Formula & System & Theory & Remark & Lowest-energy charge state with the Fermi level at the Al$_{0.25}$Ga$_{0.75}$N valence band edge [e] & Lowest-energy charge state with the Fermi level at the Al$_{0.25}$Ga$_{0.75}$N CBM [e] \\
\hline
N3≡Ga• dangling bond near the Al$_{2}$O$_{3}$/Al$_{0.25}$Ga$_{0.75}$N(0001) interface & distance from interface 1 0.8 Å, within Al$_{0.25}$Ga$_{0.75}$N, (0001) Ga-face in contact with Al$_{2}$O$_{3}$ & HISS & one site in one model; shallow levels aren't counted & 1 & -1 \\